Formula & System & Method & Remark & lg(k$_{des}$/s⁻¹), molecular desorption, T = 150 °C \\
\hline
TiN (100), bare & tricarbonyl(1,3-cyclohexadiene)ruthenium adsorbed on a full inhibitor layer of acetylacetone (enol) (bound by Hacac → C5H7O2* + ½ H2; 3.4 per nm²), less one molecule per cell,, 1.78 nm² cell & transition-state theory on optB88-vdW//r2SCAN+rVV10 & not checked against measurements; its electronic state is in doubt; with estimated vibrations & 12.6 \\
a-HfO$_2$ (6.7 OH/nm²) & tetrakis(tert-butoxo)hafnium adsorbed on a full inhibitor layer of acetic acid (bound by AcOH + OH* → C2H3O2* + H2O; 6.7 per nm²), 1.19 nm² cell & transition-state theory on rev-vdW-DF2//r2SCAN+rVV10 & not checked against measurements; crowded by its periodic images; one patch of a glass that a learned potential made; with estimated vibrations & 12.7 \\